Computed values

crystal	space group	theory	mean Bader atomic volume of potassium [Å³]	mean Bader atomic volume of palladium [Å³]	mean Bader atomic volume of protactinium [Å³]	mean Bader atomic volume of sulfur [Å³]
K2Pd3PaS6	Fmmm	r²SCAN	22.0	19.9	18.4	27.8